crystal; symmetry; method; remark; energy of mixing from CeHg and SrHg in the Pm-3m structure [meV/atom]
SrCeHg2; P4/mmm; PET-OMat-S (machine-learned potential); doubtful: the cell and its end members may not have kept one structure; 24